Calculated properties

Formula, Case, Method, Remark, Result
"initially bare bixbyite In2O3(111), after adsorbing 10.1 HCl per nm²", 1.78 nm² cell, r²SCAN+rVV10, "a rebuilt layer, which a real surface needn't reach", "initial mean Bader charge on lifted surface In with 4 bonds to added Cl 1.90 e; mean Bader charge after the modification, lifted surface In bonded to 4 Cl of the added atoms 1.74 e; mean d(In–O) of intact back bonds before modification (lifted surface In bearing 4 added Cl) 2.230 Å; average post-modification In–O bond distance over the unbroken backbonds of lifted surface In coordinated to 4 added Cl 2.182 Å"
"initially bare Au(100), after adsorbing 17.8 F per nm²", 1.34 nm² cell, r²SCAN+rVV10, "a rebuilt layer, which a real surface needn't reach", "mean net atomic charge (Bader) before modification, surface Au that gains 1 added F neighbors -0.05 e; mean Bader charge of surface Au bonded to 1 added F, after modification 0.31 e; initial mean bond distance to back-bonded Au neighbors, intact bonds, for surface Au that takes up 1 added F 2.890 Å; dbb(Au–Au), mean over intact back bonds, after modification, surface Au bonded to 1 added F 2.875 Å"
"Si(111), with one H on each top Si atom, after adsorbing 3.5 HCl per nm²", 1.15 nm² cell, r²SCAN+rVV10, "a rebuilt layer, which a real surface needn't reach", "mean net atomic charge (Bader) before modification, surface Si that gains 1 added H neighbors 0.34 e; mean Bader charge of surface Si bonded to 1 added H, after modification 1.04 e"
previously adsorbate-free (111) face of Cu2O loaded with 9.7 HBr per square nanometer, 1.24 nm² cell, r²SCAN+rVV10, "a rebuilt layer, which a real surface needn't reach", "mean net atomic charge (Bader) before modification, surface O that gains 1 added H neighbors -1.08 e; mean Bader charge of surface O bonded to 1 added H, after modification -1.19 e; ⟨d(O–Cu)⟩ of the intact back bonds before modification for surface O bonded to 1 of the added H atoms 1.801 Å; average length of the unbroken O–Cu back bonds after surface modification, for surface O atoms with 1 added H attached 1.893 Å"
"F-adsorbed Ru(10-10) (θ = 17.4 F/nm², initially adsorbate-free surface)", 0.92 nm² cell, r²SCAN+rVV10, "a rebuilt layer, which a real surface needn't reach; its electronic state is in doubt; r2SCAN+rVV10's magnetism here may be an artefact", "mean net atomic charge (Bader) before modification, surface Ru that gains 1 added F neighbors -0.04 e; mean Bader charge of surface Ru bonded to 1 added F, after modification 0.32 e; initial mean bond distance to back-bonded Ru neighbors, intact bonds, for surface Ru that takes up 1 added F 2.641 Å; dbb(Ru–Ru), mean over intact back bonds, after modification, surface Ru bonded to 1 added F 2.642 Å"
"TiO2(001) (anatase, initially bare) after HCl adsorption to a surface coverage of 1.6 per square nanometer", 1.28 nm² cell, r²SCAN+rVV10, "a rebuilt layer, which a real surface needn't reach; the starting surface has a lower form", "mean net atomic charge (Bader) before modification, surface Ti that gains 1 added Cl neighbors 2.29 e; mean Bader charge of surface Ti bonded to 1 added Cl, after modification 2.26 e; ⟨d(Ti–O)⟩ of the intact back bonds before modification for surface Ti bonded to 1 of the added Cl atoms 1.884 Å; average length of the unbroken Ti–O back bonds after surface modification, for surface Ti atoms with 1 added Cl attached 1.909 Å"
"slab of GaN(0001) passivated with OH on ¾ of its uppermost Ga atoms and H2O on the remaining ¼, at an added HF coverage of 1.0 per nm²", 1.05 nm² cell, r²SCAN+rVV10, "a rebuilt layer, which a real surface needn't reach; the polar slab has an unscreened field; the starting surface has a lower form", "mean net atomic charge (Bader) before modification, surface N that gains 1 added H neighbors -1.66 e; mean Bader charge of surface N bonded to 1 added H, after modification -1.49 e; ⟨d(N–Ga)⟩ of the intact back bonds before modification for surface N bonded to 1 of the added H atoms 1.937 Å; average length of the unbroken N–Ga back bonds after surface modification, for surface N atoms with 1 added H attached 1.943 Å"